Computed values

DFT (r2SCAN) predicts that cubic Sn3Rh4Nb4Sb [P-43m, cubic] ((111) biaxial strain, ε = +1%) has a volume of 19.8 Å³ per atom.
DFT (PBEsol) predicts that cubic Zr3LuN4 [Pm-3m, cubic] has a volume of 12.0 Å³ per atom.